Simulation summary

According to r2SCAN meta-GGA, Sr3B2N4 (Immm) has an electron DOS mass m_de of 0.51 m_0, an effective density of states for electrons at room temperature of 9.2e+18 cm^-3, a splitting between the lowest and second-lowest conduction bands of 1.74 eV, a m_h* of 1.1 m_0, a valence-band density-of-states effective mass of 2.0 m_0 and an effective valence band density of states (300 K) of 7.3e+19 cm^-3.

According to r2SCAN meta-GGA, ZrNiCuTe3 (C2/m) has a magnetic moment per atom of 0.0 μB/atom.